We ran hybrid DFT (HSE06) on a vacancy–lanthanum defect pair (Vac$_{O}$–La$_{Zr}$) in baddeleyite (ZrO$_{2}$) (charge -2, spin 1/2, on the O site with 3 Zr at a mean 2.09 Å, about C1 symmetry, nucleus: Zr with 7 O at 2.11 to 2.26 Å, 3.27 Å from the atom with the most spin) (remark: hardly checked against measurements for such a metal; much of the isotropic part may be the PAW potential's error; the isotropic part is numerically unsure by about 3 MHz; the orbital term is left out, and may be large; the isotropic part lacks core polarization) and found that its ⁹¹Zr principal hyperfine coupling constant of smallest magnitude is 14.3 MHz, its intermediate-magnitude principal value of the ⁹¹Zr hyperfine tensor is 30.8 MHz and its A(⁹¹Zr) principal value (largest in magnitude) is 34.6 MHz.